Simulation summary

VAlO<sub>4</sub> [C2/m] by HSE12 (remark: doubtful) → electron effective mass 2.74 m₀